Computed values

We ran DFT-PBEsol on Ti4WCu3 [P4/mmm, tetragonal] (under biaxial strain of -1.5% in the (100) plane) and found that its net moment is 0.2 μB/atom. We ran DFT-PBEsol on VSn2PtSe8 [P3m1] and found that its net moment is 0.1 μB/atom. We ran vdW-DF-C09 on VSeS [Pm, monoclinic] (moments aligned ferromagnetically) and found that its net moment is 0.2 μB/atom. When YCo3Si2 [Imma] is calculated with DFT-PBE, the net moment is 0.0 μB/atom. When HfCo4Zn2Ge [P4/mmm, tetragonal] (lattice parameters set to HfRu4Zn2Ge values) is calculated with DFT (LDA), the net moment is 0.0 μB/atom. We ran DFT-PBEsol on Ru4CoNi3 [Imm2] (at 20 GPa) and found that its net moment is 0.1 μB/atom. We ran r2SCAN+D3(BJ) on HfTiV2Se2Te6 [P1, triclinic] (lattice parameters set to HfTiZr2Se2Te6 values) and found that its net moment is 0.2 μB/atom. We ran DFT-PBEsol on Mn3Co4Pd [P-4m2, tetragonal] (remark: doubtful) and found that its net moment is 0.3 μB/atom. We ran DFT-HSE06 on FePt4Zn [P4/mmm, tetragonal] (under biaxial strain of -3% in the (001) plane) and found that its net moment is 0.6 μB/atom. We ran LDA+U on La2NiAlO6 [R-3, rhombohedral] (moments aligned ferromagnetically) and found that its net moment is 0.1 μB/atom. When Co7Sn [Fm-3m, cubic] (uniaxially strained by +2.4% along [110], zero transverse strain) is calculated with LAK, the net moment is 1.6 μB/atom. We ran DFT-PBEsol on BaVSe3 [Pm-3m, cubic] and found that its net moment is 0.2 μB/atom. When ScU3Cu8Si8 [I4mm] (+3% biaxial strain in the (001) plane) is calculated with DFT-HSE06, the net moment is 0.3 μB/atom. When FeIr2Zn [P4/mmm, tetragonal] is calculated with WC, the net moment is 0.0 μB/atom. We ran DFT-PBEsol on TaTi2O6 [P312] and found that its net moment is 0.1 μB/atom. When MnCo3Pt2Ni2 [P-4m2, tetragonal] (P = 4 GPa) is calculated with MS-B86bl, the net moment is 1.4 μB/atom.